Simulation summary

gaseous BCl2(NEtMe), name: dichloro(ethylmethylamino)borane / ωB97M-V without VV10//ωB97X-D3(BJ) (remark: not checked against measurements) / isotropic static electronic polarizability 13.1 Å3
gaseous CoF4, name: cobalt tetrafluoride / ωB97M-V without VV10//ωB97X-D3(BJ) (remark: not checked against measurements) / isotropic static electronic polarizability 5.80 Å3
gaseous IrH(chd), name: (1,3-cyclohexadiene)hydridoiridium / ωB97M-V without VV10//ωB97X-D3(BJ) (remark: not checked against measurements) / isotropic static electronic polarizability 15.3 Å3
gaseous Rh(C5Me5)(cod), name: (1,5-cyclooctadiene)(pentamethylcyclopentadienyl)rhodium / ωB97M-V without VV10//ωB97X-D3(BJ) (remark: not checked against measurements) / isotropic static electronic polarizability 34.9 Å3
gaseous AlMe2(OSiH3), name: dimethyl(siloxo)aluminium / ωB97M-V without VV10//ωB97X-D3(BJ) (remark: not checked against measurements) / isotropic static electronic polarizability 11.9 Å3
gaseous SiMe3Et, name: ethyltrimethylsilane / ωB97M-V without VV10//ωB97X-D3(BJ) (remark: not checked against measurements) / isotropic static electronic polarizability 13.4 Å3
gaseous AsH(tBu), name: (tert-butyl)hydridoarsenic / ωB97M-V without VV10//ωB97X-D3(BJ) (remark: not checked against measurements) / isotropic static electronic polarizability 12.6 Å3
gaseous Sn(SiH3)3, name: tris(silyl)tin / ωB97M-V without VV10//ωB97X-D3(BJ) (remark: not checked against measurements) / isotropic static electronic polarizability 21.6 Å3
gaseous CHClBr, name: bromochloromethyl radical / ωB97M-V without VV10//ωB97X-D3(BJ) (remark: not checked against measurements) / isotropic static electronic polarizability 7.40 Å3
gaseous RuI2(CO)4, name: tetracarbonyldiiodoruthenium / ωB97M-V without VV10//ωB97X-D3(BJ) (remark: not checked against measurements) / isotropic static electronic polarizability 24.4 Å3
gaseous GaH2(OiPr), name: dihydrido(isopropoxo)gallium / ωB97M-V without VV10//ωB97X-D3(BJ) (remark: not checked against measurements) / isotropic static electronic polarizability 10.9 Å3
gaseous TaO2Cl, name: chlorodioxotantalum / ωB97M-V without VV10//ωB97X-D3(BJ) (remark: not checked against measurements) / isotropic static electronic polarizability 8.19 Å3
gaseous BH(NEt2), name: (diethylamido)hydridoboron / ωB97M-V without VV10//ωB97X-D3(BJ) (remark: not checked against measurements) / isotropic static electronic polarizability 11.8 Å3
gaseous MnO(OH), name: hydroxooxomanganese / ωB97M-V without VV10//ωB97X-D3(BJ) (remark: not checked against measurements; spin-contaminated) / isotropic static electronic polarizability 5.63 Å3
gaseous SiPh(OMe)2, name: dimethoxo(phenyl)silicon / ωB97M-V without VV10//ωB97X-D3(BJ) (remark: not checked against measurements) / isotropic static electronic polarizability 20.4 Å3
gaseous VMe2, name: dimethylvanadium / ωB97M-V without VV10//ωB97X-D3(BJ) (remark: not checked against measurements) / isotropic static electronic polarizability 10.8 Å3